Simulation summary

1. rutile TiO2 (100) surface, 4.6 Å film: DFT-PBEsol electron affinity 4.70 eV; vs observed: TiO2 (rutile, P42/mnm): electron affinity 4 eV
2. C1 Si1 (100) surface (space group Pmma), 9.0 Å film: DFT-r2SCAN electron affinity 4.09 eV; vs observed: C1 Si1 (4H, P63mc): electron affinity 3.8 eV (approximate value)
3. Bi1 S3 Sb1, 2D form: LAK electron affinity 4.82 eV
4. ordered Ge0.75Si0.25 (11-20) surface (space group P3m1), 5.9 Å film, hydrogen-capped: MS2 electron affinity 2.92 eV
5. Cd1 Sb2 Sn1 (11-20) surface (space group P3m1), 9.2 Å film: DFT-PBEsol electron affinity 4.33 eV
6. β-GaAlO3 (001) surface, 16.5 Å film: PBE+D3 electron affinity 5.15 eV
7. As3 Ga2 In1 (100) surface (space group Imm2), 6.1 Å film: PBE0@PBE electron affinity 4.15 eV
8. InAlPAs (space group R3m), (11-20) surface, 8.2 Å film: PBE+D3(BJ) electron affinity 3.95 eV